changchengite (BiIrS) by r²SCAN → √⟨u²⟩ per Cartesian component for Bi at 0 K 0.028 angstrom, √⟨u²⟩ per Cartesian component for Ir at 0 K 0.027 angstrom, √⟨u²⟩ per Cartesian component for S at 0 K 0.044 angstrom
monoclinic CuMg(SeO<sub>3</sub>)<sub>2</sub> (C2/m) by r²SCAN → √⟨u²⟩ per Cartesian component for Cu at 0 K 0.043 angstrom, √⟨u²⟩ per Cartesian component for Mg at 0 K 0.054 angstrom, √⟨u²⟩ per Cartesian component for Se at 0 K 0.040 angstrom, √⟨u²⟩ per Cartesian component for O at 0 K 0.060 angstrom
SrTeO4 (Pbcn) by r²SCAN → √⟨u²⟩ per Cartesian component for Sr at 0 K 0.043 angstrom, √⟨u²⟩ per Cartesian component for Te at 0 K 0.031 angstrom, √⟨u²⟩ per Cartesian component for O at 0 K 0.059 angstrom
K2Sn(OH)6 (R-3) by r²SCAN → √⟨u²⟩ per Cartesian component for K at 0 K 0.062 angstrom, √⟨u²⟩ per Cartesian component for Sn at 0 K 0.037 angstrom, √⟨u²⟩ per Cartesian component for O at 0 K 0.067 angstrom, √⟨u²⟩ per Cartesian component for H at 0 K 0.130 angstrom
grossite CA2 by r²SCAN → √⟨u²⟩ per Cartesian component for Ca at 0 K 0.046 angstrom, √⟨u²⟩ per Cartesian component for Al at 0 K 0.043 angstrom, √⟨u²⟩ per Cartesian component for O at 0 K 0.055 angstrom
FeAl2B2 (P4/mbm) by r²SCAN → √⟨u²⟩ per Cartesian component for Fe at 0 K 0.037 angstrom, √⟨u²⟩ per Cartesian component for Al at 0 K 0.046 angstrom, √⟨u²⟩ per Cartesian component for B at 0 K 0.054 angstrom
KBa3NbO6 (R-3c) by r²SCAN → √⟨u²⟩ per Cartesian component for K at 0 K 0.055 angstrom, √⟨u²⟩ per Cartesian component for Ba at 0 K 0.038 angstrom, √⟨u²⟩ per Cartesian component for Nb at 0 K 0.033 angstrom, √⟨u²⟩ per Cartesian component for O at 0 K 0.061 angstrom
rhombohedral CaYAsSe (R3m) by r2SCAN+rVV10 → √⟨u²⟩ per Cartesian component for Ca at 0 K 0.050 angstrom, √⟨u²⟩ per Cartesian component for Y at 0 K 0.039 angstrom, √⟨u²⟩ per Cartesian component for As at 0 K 0.040 angstrom, √⟨u²⟩ per Cartesian component for Se at 0 K 0.042 angstrom
enargite-type copper(I) tetrathiophosphate by r²SCAN → √⟨u²⟩ per Cartesian component for Cu at 0 K 0.051 angstrom, √⟨u²⟩ per Cartesian component for P at 0 K 0.045 angstrom, √⟨u²⟩ per Cartesian component for S at 0 K 0.049 angstrom
tetragonal ordered MgSe<sub>0.5</sub>S<sub>0.5</sub> (P-4m2) by r²SCAN → √⟨u²⟩ per Cartesian component for Mg at 0 K 0.060 angstrom, √⟨u²⟩ per Cartesian component for Se at 0 K 0.046 angstrom, √⟨u²⟩ per Cartesian component for S at 0 K 0.055 angstrom
V2O3F (Imma) by r2SCAN+U → √⟨u²⟩ per Cartesian component for V at 0 K 0.037 angstrom, √⟨u²⟩ per Cartesian component for O at 0 K 0.054 angstrom, √⟨u²⟩ per Cartesian component for F at 0 K 0.057 angstrom
tetragonal AgCuHgSnS<sub>4</sub> (I-4) by r²SCAN → √⟨u²⟩ per Cartesian component for Ag at 0 K 0.056 angstrom, √⟨u²⟩ per Cartesian component for Cu at 0 K 0.055 angstrom, √⟨u²⟩ per Cartesian component for Hg at 0 K 0.046 angstrom, √⟨u²⟩ per Cartesian component for Sn at 0 K 0.040 angstrom, √⟨u²⟩ per Cartesian component for S at 0 K 0.053 angstrom
rhombohedral Ca<sub>3</sub>IrO<sub>6</sub> (R-3) by r²SCAN → √⟨u²⟩ per Cartesian component for Ca at 0 K 0.046 angstrom, √⟨u²⟩ per Cartesian component for Ir at 0 K 0.027 angstrom, √⟨u²⟩ per Cartesian component for O at 0 K 0.056 angstrom
marcasite-type osmium diantimonide by r²SCAN → √⟨u²⟩ per Cartesian component for Os at 0 K 0.026 angstrom, √⟨u²⟩ per Cartesian component for Sb at 0 K 0.031 angstrom
monoclinic RbCr(C<sub>2</sub>O<sub>4</sub>)<sub>2</sub>·2H<sub>2</sub>O (C2/m) by r2SCAN+U → √⟨u²⟩ per Cartesian component for Rb at 0 K 0.056 angstrom, √⟨u²⟩ per Cartesian component for Cr at 0 K 0.045 angstrom, √⟨u²⟩ per Cartesian component for H at 0 K 0.131 angstrom, √⟨u²⟩ per Cartesian component for C at 0 K 0.062 angstrom, √⟨u²⟩ per Cartesian component for O at 0 K 0.072 angstrom
orthorhombic Zr<sub>9</sub>V<sub>4</sub>S (Cmcm) by r²SCAN → √⟨u²⟩ per Cartesian component for Zr at 0 K 0.041 angstrom, √⟨u²⟩ per Cartesian component for V at 0 K 0.047 angstrom, √⟨u²⟩ per Cartesian component for S at 0 K 0.050 angstrom
triclinic Dy<sub>2</sub>Cu(SO<sub>4</sub>)<sub>2</sub>(TeO<sub>3</sub>)<sub>2</sub> (P-1) by r²SCAN → √⟨u²⟩ per Cartesian component for Dy at 0 K 0.032 angstrom, √⟨u²⟩ per Cartesian component for Cu at 0 K 0.041 angstrom, √⟨u²⟩ per Cartesian component for Te at 0 K 0.034 angstrom, √⟨u²⟩ per Cartesian component for S at 0 K 0.041 angstrom, √⟨u²⟩ per Cartesian component for O at 0 K 0.060 angstrom
rhombohedral Mn<sub>3</sub>GaVSe<sub>8</sub> (R3m) by r²SCAN → √⟨u²⟩ per Cartesian component for Mn at 0 K 0.047 angstrom, √⟨u²⟩ per Cartesian component for Ga at 0 K 0.044 angstrom, √⟨u²⟩ per Cartesian component for V at 0 K 0.053 angstrom, √⟨u²⟩ per Cartesian component for Se at 0 K 0.045 angstrom
orthorhombic BaAsF (Cmcm) by r2SCAN+rVV10 → √⟨u²⟩ per Cartesian component for Ba at 0 K 0.039 angstrom, √⟨u²⟩ per Cartesian component for As at 0 K 0.049 angstrom, √⟨u²⟩ per Cartesian component for F at 0 K 0.066 angstrom
trigonal CaGeSeO<sub>6</sub> (P-31c) by r²SCAN → √⟨u²⟩ per Cartesian component for Ca at 0 K 0.048 angstrom, √⟨u²⟩ per Cartesian component for Ge at 0 K 0.034 angstrom, √⟨u²⟩ per Cartesian component for Se at 0 K 0.031 angstrom, √⟨u²⟩ per Cartesian component for O at 0 K 0.052 angstrom
rhombohedral TaBe<sub>3</sub> (R-3m) by r²SCAN → √⟨u²⟩ per Cartesian component for Ta at 0 K 0.026 angstrom, √⟨u²⟩ per Cartesian component for Be at 0 K 0.062 angstrom
gamma-sodium metaaluminate by r²SCAN → √⟨u²⟩ per Cartesian component for Na at 0 K 0.067 angstrom, √⟨u²⟩ per Cartesian component for Al at 0 K 0.044 angstrom, √⟨u²⟩ per Cartesian component for O at 0 K 0.059 angstrom
CuV(PO4)2 (P21/m) by r²SCAN → √⟨u²⟩ per Cartesian component for Cu at 0 K 0.045 angstrom, √⟨u²⟩ per Cartesian component for V at 0 K 0.038 angstrom, √⟨u²⟩ per Cartesian component for P at 0 K 0.040 angstrom, √⟨u²⟩ per Cartesian component for O at 0 K 0.056 angstrom
α-phosphorus(V) nitride (C2/c) by r²SCAN → √⟨u²⟩ per Cartesian component for P at 0 K 0.038 angstrom, √⟨u²⟩ per Cartesian component for N at 0 K 0.057 angstrom